Simulation summary

compound & space group & system & functional & remark & result \\
\hline
cubic TiN (titanium nitride) & Fm$\bar{3}$m, No. 225 & freestanding 1.2-nm-thick (110)-oriented thin film, [1$\bar{1}$0] transport, 8 ML slab, 300 K & RPBE on rescaled r2SCAN geometries & not checked against measurements & ballistic conductance per width 11.9 G₀/nm; ballistic conductance per cross-sectional area 0.763 ×10¹⁵ S/m²; ratio to the bulk's ballistic conductance per area 0.620; ratio to the bulk's conductivity (at the same constant relaxation time) 0.330 \\
hexagonal Os (osmium) & P6$_3$/mmc, No. 194 & freestanding 0.22-nm-thick (0001)-oriented thin film, thickness 1 ML, temperature 300 K, current direction [11$\bar{2}$0] & DFT-r2SCAN & not checked against measurements; the relaxation wasn't fully converged; magnetic here, unlike the bulk, perhaps spuriously; functionals differ widely on its moments; a lower magnetic state may have been missed & ballistic conductance per width (Fermi level shifted by -0.2 eV) 9.39 G₀/nm; ballistic conductance per width (Fermi level shifted by -0.1 eV) 9.21 G₀/nm; ballistic conductance per width (Fermi level shifted by +0.1 eV) 9.06 G₀/nm; ballistic conductance per width (Fermi level shifted by +0.2 eV) 8.74 G₀/nm \\
orthorhombic TiSi$_2$ (titanium disilicide) & Fddd, No. 70 & freestanding 1.24-nm-thick (111)-oriented thin film, cell axes a, b, c in order of increasing length, atomic layers: 20, termination: Si on both faces, unrelaxed outermost Si–Si interlayer spacing: 0.28 Å, temperature: 300 K, transport direction: [1$\bar{1}$0] & PBEsol on rescaled r2SCAN geometries & not checked against measurements; partly reconstructed from the ideal cut & ballistic conductance per width (Fermi level shifted by -0.2 eV) 7.60 G₀/nm; ballistic conductance per width (Fermi level shifted by -0.1 eV) 7.61 G₀/nm; ballistic conductance per width (Fermi level shifted by +0.1 eV) 6.16 G₀/nm; ballistic conductance per width (Fermi level shifted by +0.2 eV) 5.41 G₀/nm \\
cubic Al$_3$Sc (scandium trialuminide) & Pm$\bar{3}$m, No. 221 & freestanding 4.01-nm-thick (111)-oriented thin film, [10$\bar{1}$] transport, 17 ML slab, 300 K & RPBE on rescaled r2SCAN geometries & not checked against measurements & ballistic conductance per width 21.3 G₀/nm; ballistic conductance per cross-sectional area 0.406 ×10¹⁵ S/m²; ratio to the bulk's ballistic conductance per area 0.724; ratio to the bulk's conductivity (at the same constant relaxation time) 0.521 \\
cubic AlIr & Pm$\bar{3}$m, No. 221 & freestanding 1.12-nm-thick (111)-oriented thin film, 13 atomic layers thick, Al-terminated top and bottom, current in the [1$\bar{2}$1] direction at 300 K & PBEsol on rescaled r2SCAN geometries & not checked against measurements & ballistic conductance per width 7.56 G₀/nm; ballistic conductance per cross-sectional area 0.522 ×10¹⁵ S/m²; ratio to the bulk's ballistic conductance per area 1.60; ratio to the bulk's conductivity (at the same constant relaxation time) 1.23 \\
cubic RuAl (ruthenium aluminide) & Pm$\bar{3}$m, No. 221 & freestanding 1.05-nm-thick (110)-oriented thin film, slab of 5 atomic layers, ordered H adlayer (7.9 atoms/nm²) on the top surface, 300 K, transport along [1$\bar{1}$0] & PBEsol on rescaled r2SCAN geometries & not checked against measurements; functionals differ widely on its moments & ballistic conductance per width 9.71 G₀/nm; ballistic conductance per cross-sectional area 0.715 ×10¹⁵ S/m²; ratio to the bulk's ballistic conductance per area 0.522; ratio to the bulk's conductivity (at the same constant relaxation time) 0.434; ratio to the clean film's ballistic conductance (along the same crystal direction) 0.775 \\
cubic RhAl (rhodium aluminide) & Pm$\bar{3}$m, No. 221 & freestanding 1.47-nm-thick (110)-oriented thin film, [1$\bar{1}$0] transport, 7 ML slab, 300 K & DFT-r2SCAN & not checked against measurements & ballistic conductance per width (Fermi level shifted by -0.2 eV) 7.27 G₀/nm; ballistic conductance per width (Fermi level shifted by -0.1 eV) 6.95 G₀/nm; ballistic conductance per width (Fermi level shifted by +0.1 eV) 6.86 G₀/nm; ballistic conductance per width (Fermi level shifted by +0.2 eV) 7.80 G₀/nm \\
cubic Cu (copper) & Fm$\bar{3}$m, No. 225 & freestanding 1.43-nm-thick (100)-oriented thin film, [001] transport, 8 ML slab, 300 K & PBEsol on rescaled r2SCAN geometries & not checked against measurements & ballistic conductance per width (Fermi level shifted by -0.2 eV) 18.3 G₀/nm; ballistic conductance per width (Fermi level shifted by -0.1 eV) 18.6 G₀/nm; ballistic conductance per width (Fermi level shifted by +0.1 eV) 19.5 G₀/nm; ballistic conductance per width (Fermi level shifted by +0.2 eV) 19.8 G₀/nm \\